Crystal, Space group, Method, net magnetization [Bohr magnetons per atom]
GeReO4, C2/m, DFT-r2SCAN, 0.0
Cr2Si4O11, No. 146, r²SCAN+U, 0.0
BaMn5O6, P31m, r²SCAN+U, 0.0
CuFeO2F, No. 62, DFT-r2SCAN, 0.8
Zr2Al, Fddd, DFT-PBE, 0.0
LiEu2CuSb2, Pmmn, DFT-r2SCAN, 2.3
ilmenite cadmium titanate, No. 148, vdW-DF-cx, 0.0
K2NiTe2, Immm, DFT-PBE, 0.0
Li4AgCl5, No. 12, DFT-r2SCAN, 0.0
LiMgCl3, Cmc21, DFT-PBE, 0.0
K2TlBrF4, No. 123, DFT-r2SCAN, 0.0
TaO2Cl, Imm2, r²SCAN+rVV10, 0.0
ScAuSb, F-43m, DFT-r2SCAN, 0.0
K3Au3Sb2, R-3m, DFT-r2SCAN, 0.0
CsZn4SbP2, No. 123, DFT-r2SCAN, 0.0
VFeCoBe, No. 166, DFT-r2SCAN, 0.0